First-principles data

diamond (C), oxygen-tin pair (O$_{C}$–Sn$_{C}$), charge +2, atom: Sn with 6 C at 1.87 to 2.57 Å and 1 O at 1.93 Å, part of the defect / HSE06 ΔSCF on r2SCAN geometries (remark: such values missed their lab check, which had only other elements; one k-point can split like atoms by about 0.3 eV) / Sn 3d binding energy minus that of tin substituting for carbon in charge state 0: 2.86 eV